Simulation summary

According to r²SCAN, MgBeSe2 (Pna21) has a calculated density of 3.71 g/cm³, a formation energy with respect to competing phases of 39 meV/atom and a cohesive energy Ec of 3.81 eV per atom.
At the r2SCAN+rVV10 level, NbKrF7 (P21/c) shows an enthalpy of formation of -2.27 eV per atom.